Simulation summary

According to DFT-r2SCAN, CuTiS2 [P-3m1] has a formation energy of -1.07 eV per atom.

At the DFT-PBE level, rhombohedral Ag2Nb2O3Se3 [#146] (under an applied pressure of 8 GPa) shows a volume of 16.4 Å³ per atom.

According to DFT-r2SCAN, hexagonal Co2Al2O5 [#194] has a magnetic moment of 0.00 μB per atom.

According to revPBE+D3(BJ), spinel Sn3N4 [Fd-3m] has a calculated smallest direct gap of 0.471 eV. Experiment gives it a band gap of 1.55 eV (γ, spinel).

At the DFT-r2SCAN level, orthorhombic Ba3ZrTi2O9 [#25] (+2% strain applied along the [001] axis) (remark: doubtful) shows a hole mass (harmonic mean over directions) of 1.395 m_e.

At the HSE06@PBE level, CdI2-type magnesium dibromide shows a calculated smallest direct gap of 5.538 eV. In experiments on it, the band gap is 8.2 eV.

At the DFT-PBEsol level, orthorhombic W2MoO9 [#65] (ε_biax = -4.5% in the (010) plane, all other strains zero) (remark: doubtful) shows a hole mass (harmonic mean over directions) of 1.768 m_e and an energy relative to the unstrained cell of 110.1 meV/atom.

According to rVV10+U, MgCd2Zn2S5 [R3m] (at 2 GPa) has a calculated smallest direct gap of 1.505 eV.

According to DFT-PBE, trigonal Cd2MgS2Se [#156] has a formation energy of -0.86 eV per atom.

According to PBEsol+D3(BJ), trigonal ordered InP0.5As0.5 [#156] has a lowest optical phonon at the zone centre (negative if imaginary) of 41.14 cm⁻¹.

At the rev-vdW-DF2 level, Ge2SbScS5 [P3m1] shows a volume of 21.4 Å³ per atom.

At the GW (G0W0 from PBEsol) level, tetragonal ordered Zr0.5Hf0.5Se2 [#115] shows a calculated band gap of 0.67 eV.

At the DFT-r2SCAN level, orthorhombic CoAuSn8 [#21] shows a density of states within about 0.2 eV of the Fermi level of 0.340 states/eV per atom.

At the DFT-PBE level, a sheet of HfSTe (remark: doubtful: the gap is so narrow that the bands may be crossed or inverted) shows a calculated smallest direct gap of 0.652 eV.

According to DFT-PBEsol, monoclinic CaTiCl5 [#15] has a formation energy of -1.94 eV per atom.

At the r2SCAN+rVV10 level, monoclinic WCSe [#12] (same cell size and shape as WCS) shows a density of states within about 0.2 eV of the Fermi level of 0.417 states/eV per atom.